Calculated properties

r²SCAN+rVV10 gives the reaction OH* → O* + H* (ligand's decomposition on a metal; following H2O → OH* + H) on bare Ir(111) (1.02 nm² cell) a transition-state interatomic distance of the O–H bond broken in the reaction of 1.44 Å and a lower bound on the imaginary frequency of the transition state of 1230 cm⁻¹.